thermal atomic layer deposition of Ru on Ru(0001) from RuH₂(PF₃)₄ and (CH₃)₃CNH₂, with RuH₂(PF₃)₄ dosed first, doses: 10 Pa for 2 s then 100 Pa for 10 s, with 5 s purges by a mean-field microkinetic model on RPBE//rev-vdW-DF2 (worse than guessing on published processes) (remark: this model missed its lab check; no growth of Ru; that may be false, as this functional puts deposition too far uphill) -> net Ru atom uptake per ALD cycle at 100 °C 0.00 atoms/nm², net Ru atom uptake per ALD cycle at 200 °C 0.00 atoms/nm²